Simulation summary

[r2SCAN+rVV10//rev-vdW-DF2] the reaction CHCHCCHCCH* + O* → CHCHCCHCC* + OH* on Ir(100) (remark: the same calculation in rev-vdW-DF2 missed its lab check): reaction barrier referenced to the separately adsorbed reactants = 1.10 eV
[rev-vdW-DF2] step HCOOH* + O* → HCOO* + OH* on Mo(110) with a preadsorbed O coverage of 6.2 nm⁻², 1.12 nm² cell (remark: this method missed its lab check on clean surfaces' barriers; the layer rearranges into a higher form than its reference, and a lower one may exist): reaction barrier referenced to the separately adsorbed reactants = 0.24 eV
[optB88-vdW//rev-vdW-DF2] the reaction Rh(cod)(Cp)* + O* → Rh(Cp)* + cyclo[CH(O)CH2CH2CHCHCH2CH2CH]* on Rh(111) precovered with 5.1 O per nm², 1.57 nm² cell, cod: 1,5-cyclooctadiene (remark: the same calculation in rev-vdW-DF2 missed its lab check on clean surfaces' barriers; the barrier may be too high, as the path starts above the reactants' lowest state; only an estimate, as no saddle converged): reaction barrier referenced to the separately adsorbed reactants = 2.88 eV
[optB88-vdW//rev-vdW-DF2] reaction Ru(PhEt)(chd)* + O* → Ru(cyclo[CH2CHCHCHCHCH])(PhEt)* + OH* on Ru(10-15) precovered with 5.9 O per nm², 1.69 nm² cell, PhEt: ethylbenzene, chd: 1,3-cyclohexadiene (remark: the same calculation in rev-vdW-DF2 missed its lab check on clean surfaces' barriers; a bond is so stretched that an adsorbate may be little more than its pieces; the layer rearranges into a higher form than its reference, and a lower one may exist; the barrier may be far too high, as the path may not begin at the reactant's lowest pose; the search may have missed a lower arrangement of the layer; a lower path, on which other bonds change too, may exist; only an estimate, as no saddle converged): reaction barrier referenced to the separately adsorbed reactants = 1.36 eV
[optB88-vdW//rev-vdW-DF2] the reaction Ni(tmeda)Cl2* + AlI3* → Ni(tmeda)Cl* + AlClI3* on Al-terminated Ni2Al3(10-11), tmeda: tetramethylethylenediamine (remark: the same calculation in rev-vdW-DF2 missed its lab check; further bonds break past the saddle): reaction barrier referenced to the separately adsorbed reactants = 0.28 eV